GGA-PBEsol predicts that tetragonal GaLaSrO4 [I4mm] has a harmonic average of the effective mass of holes over crystal directions of 2.231 m_0.
r²SCAN predicts that rhombohedral Zn3CdMg3O7 [R3m] ((0001) plane strained biaxially by +2.4%, remaining dimensions unchanged) has a harmonic average of the effective mass of holes over crystal directions of 0.784 m_0, a strain-induced change in total energy of 12.39 meV per atom and a mean in-plane normal stress in the tension-positive convention of 6.515 GPa.
HSE06 predicts that tetragonal ZrO2 [P42/nmc] (under +0.75% shear between [100] and [001]) (remark: doubtful) has a harmonic average of the effective mass of holes over crystal directions of 1.221 m_0.
BLYP+D3 predicts that orthorhombic ordered Cs0.5Rb0.5AuS0.5Se0.5 [Amm2] has a harmonic average of the effective mass of holes over crystal directions of 1.308 m_0.
GGA-PBEsol gives monoclinic Te2SeSO8 [Cm] (-0.5% strain applied along the [010] axis) (remark: doubtful) a harmonic average of the effective mass of holes over crystal directions of 2.632 m_0.
LAK predicts that monoclinic WSr3O6 [C2/m] has a harmonic average of the effective mass of holes over crystal directions of 2.575 m_0 and a median optical transition energy of 8.548 eV.
rVV10 gives triclinic C6H6In2F2O4 [P-1] (remark: doubtful) a harmonic average of the effective mass of holes over crystal directions of 3.259 m_0.
LDA gives Cd5Zn2Te7 [R3m] a harmonic average of the effective mass of holes over crystal directions of 0.129 m_0.
LAK gives monoclinic ordered Mg0.8Hg0.2S0.4Te0.6 [Cm] a harmonic average of the effective mass of holes over crystal directions of 0.629 m_0.
r2SCAN+D3(BJ) predicts that triclinic ordered SnS1.5Se0.5 [P-1] ((001) plane strained biaxially by -2.4%) (remark: doubtful) has a harmonic average of the effective mass of holes over crystal directions of 0.619 m_0.
rev-vdW-DF2 predicts that monoclinic TlHCl2 [P21/m] (remark: doubtful) has a harmonic average of the effective mass of holes over crystal directions of 0.978 m_0.
GGA-PBEsol gives triclinic ordered AgZnAl0.5Ga0.5Se3 [P1] (-1.5% strain applied along the [010] axis) (remark: doubtful: the gap is so narrow that the bands may be inverted) a harmonic average of the effective mass of holes over crystal directions of 0.796 m_0.
r²SCAN gives rhombohedral In2AsPO6 [R3m] (remark: doubtful) a harmonic average of the effective mass of holes over crystal directions of 5.974 m_0.
GGA-PBEsol predicts that tetragonal MnCaBaO4 [I4mm] has a harmonic average of the effective mass of holes over crystal directions of 1.679 m_0 and a largest single-site spin moment (m_max) of 2.366 μB.
r²SCAN predicts that orthorhombic PdK2F3I [Amm2] (remark: doubtful) has a harmonic average of the effective mass of holes over crystal directions of 0.782 m_0.
GGA-PBEsol predicts that monoclinic Sn3CaSr2O9 [Pm] has a harmonic average of the effective mass of holes over crystal directions of 2.461 m_0.
rev-vdW-DF2 predicts that α-As2Te3 has a harmonic average of the effective mass of holes over crystal directions of 0.132 m_0. In experiments on it, the hole mass is 0.5 m_e.
SCAN+rVV10 predicts that trigonal Pb3Cl4Br2 [P-3m1] (remark: doubtful) has a harmonic average of the effective mass of holes over crystal directions of 2.189 m_0.
vdW-DF-cx predicts that triclinic YSeO3F [P-1] has a harmonic average of the effective mass of holes over crystal directions of 2.136 m_0.
r²SCAN gives monoclinic C5FeS5 [C2/c] (at 2 GPa) a harmonic average of the effective mass of holes over crystal directions of 1.597 m_0.
r²SCAN gives ScNaCs2Cl6 double perovskite [Fm-3m] ((001) plane strained biaxially by +2%, remaining dimensions unchanged) (remark: doubtful) a harmonic average of the effective mass of holes over crystal directions of 1.892 m_0.
r²SCAN gives monoclinic Al4SiO8 [C2/m] ((001) plane strained biaxially by -2.4%) a harmonic average of the effective mass of holes over crystal directions of 4.960 m_0, a strain-induced change in total energy of 15.10 meV per atom and a mean in-plane normal stress in the tension-positive convention of -10.15 GPa.
HSE06 gives monoclinic Ba2SiO4 [P21/m] ((100) plane strained biaxially by -3.6%) (remark: doubtful: two programs disagree under PBEsol) a harmonic average of the effective mass of holes over crystal directions of 5.354 m_0 and a strain-induced change in total energy of 13.22 meV per atom.
r²SCAN gives triclinic CuNa2AsO4 [P1] (remark: doubtful) a harmonic average of the effective mass of holes over crystal directions of 6.314 m_0.
mTASK predicts that tetragonal ordered Ga0.2Al0.8P [I-4m2] has a harmonic average of the effective mass of holes over crystal directions of 0.373 m_0.
GGA-PBEsol predicts that Na2InBiBr6 [R3] has a harmonic average of the effective mass of holes over crystal directions of 0.650 m_0, a VRH shear modulus G of 4.90 GPa, an aggregate Young's modulus Y (VRH) of 13.41 GPa, a c11 of 22.33 GPa and a c12 of 14.25 GPa.
TASK predicts that orthorhombic ordered AlP0.4Sb0.6 [Imm2] has a harmonic average of the effective mass of holes over crystal directions of 0.294 m_0.
GGA-PBEsol predicts that tetragonal SnPb2SrTe4 [P4/mmm] (under +2.25% shear between [110] and [001]) has a harmonic average of the effective mass of holes over crystal directions of 0.136 m_0, a strain-induced change in total energy of 0.635 meV per atom and a shear stress of 0.267 GPa.
optB88-vdW gives hexagonal La2O3 [P-3m1] (under +3% shear between [1-100] and [0001]) (remark: doubtful) a harmonic average of the effective mass of holes over crystal directions of 1.639 m_0.
r2SCAN+rVV10 gives triclinic C4H8N10O8 [P-1] (remark: doubtful) a harmonic average of the effective mass of holes over crystal directions of 5.979 m_0.
GGA-PBEsol gives orthorhombic PtLa4O8 [Cmmm] (at 6 GPa) (remark: doubtful: two programs disagree under PBEsol) a harmonic average of the effective mass of holes over crystal directions of 6.090 m_0.
r2SCAN+rVV10 gives montroydite (HgO) [Pnma] (-1.5% strain applied along the [100] axis) (remark: doubtful) a harmonic average of the effective mass of holes over crystal directions of 1.218 m_0.